1. Si dangling bond (backed by three C) with added F near the interface of nitrided SiO2 on the polar faces of 4H-SiC, 0.7 Å into the 4H-SiC from interface 1, the Si face, (0001), of 4H-SiC against nitrided SiO2: HSE06 (remark: one site in one model; the site was built around H, so may be tight; a lower structure may be missing; not checked against measurements) binding energy (positive if bound) relative to interstitial F 7.3 Å into the 4H-SiC (Fermi level at the VBM of 4H-SiC) 4.70 eV, binding energy (positive if bound) relative to interstitial F 7.3 Å into the 4H-SiC (Fermi level at mid-gap of 4H-SiC) 6.74 eV, binding energy (positive if bound) relative to interstitial F 7.3 Å into the 4H-SiC (Fermi level at the CBM of 4H-SiC) 4.87 eV